Simulation summary

Compound & Symmetry & Case & Method & Remark & CBM effective mass [m₀] & measured \\
\hline
Tl$_2$BeSiTe$_4$ & I$\bar{4}$2m & - & MS0 & - & 0.39 & - \\
ZrBrCl & R3m & - & DFT-r2SCAN & - & 0.70 & - \\
PbSbO2I & P21/m & - & AM05 & doubtful & 0.59 & - \\
AlGa$_3$Sb$_4$ & Amm2 & - & DFT-PBEsol & doubtful: the gap is so narrow that the bands may be inverted & 0.02 & - \\
2H-SnS2 & P-3m1 & sheet, 5 layers & DFT (LDA) & - & 0.38 & - \\
Cd1 I4 Pb1 & C2/m & two-dimensional (2D) nanosheet, 1 ML & HSE06+D3 & doubtful & 0.71 & - \\
NbCuO$_3$ & P$\bar{1}$ & - & r²SCAN+D3(BJ)-ATM & - & 1.49 & - \\
RhIrP$_4$ & Pc & - & v2-sregTM & - & 1.25 & - \\
Pb$_6$TeSe$_3$Br$_4$ & P1 & - & optPBE-vdW & - & 0.29 & - \\
PbBa$_3$O$_4$ & Amm2 & - & rSCAN & - & 0.85 & - \\
MnMg$_2$Se$_3$ & Imm2 & - & DFT (LDA) & not the ground state; doubtful & 2.14 & - \\
HfTeSe$_4$ & C2/m & 2D sheet, 3 layers & HSE06+D3 & doubtful & 0.15 & - \\
orthorhombic perovskite GaYO$_3$ & - & - & DFT-PBEsol & - & 0.46 & - \\
PbIn$_2$HgCl$_4$ & C2/m & - & DFT-r2SCAN & - & 0.41 & - \\
CdNa$_2$SiSeS$_3$ & Cm & - & AM05 & - & 0.26 & - \\
InPbCsBr$_4$Cl$_2$ & C2 & - & DFT-r2SCAN & - & 1.08 & - \\
SrAs$_2$SeS$_3$ & P1 & - & TM & - & 0.37 & - \\
In$_2$Zn$_2$O$_5$ & R3m & - & DFT-PBEsol & - & 0.14 & - \\
Al$_2$BaO$_4$ & P2$_1$/m & - & mBJ & doubtful & 2.06 & - \\
SrBi2HfS4O2 & P1 & - & DFT-PBEsol & - & 0.85 & - \\
Sr$_2$CsO$_6$I & R3 & - & DFT-r2SCAN & doubtful: two programs disagree under PBEsol & 0.62 & - \\
Ca$_3$SeC$_3$ & P$\bar{6}$m2 & - & TASK & doubtful & 1.31 & - \\
BiSb3Se4Cl4 & Cm & - & rVV10 & - & 0.29 & - \\
ZnCd$_4$Se$_5$ & I$\bar{4}$ & - & PBEsol+D3(BJ) & - & 0.06 & - \\
Zn$_2$Ca$_2$PbSrS$_6$ & Amm2 & - & WC & - & 0.43 & - \\
Rh$_2$P$_2$SeS & P2$_1$ & - & AM05 & doubtful & 1.09 & - \\
stishovite (SiO$_2$) & - & - & DFT-r2SCAN & - & 0.44 & SiO2 (amorphous): electron mass 0.5 m_e (film, tunnelling effective mass, thermally grown thin oxide, Fowler-Nordheim tunnelling) \\
MgIn2Te4 & Ama2 & - & DFT-PBEsol & - & 0.10 & - \\
cubic K$_2$SiF$_6$ & - & - & DFT (LDA) & - & 0.56 & - \\
ScY$_2$N$_3$ & P$\bar{3}$m1 & - & DFT-HSE06 & - & 0.23 & - \\
NbTaAlScO$_8$ & Cm & - & DFT-PBEsol & - & 1.16 & - \\
NiBa$_2$B$_2$O$_6$ & C2/m & - & DFT-PBEsol & - & 1.96 & - \\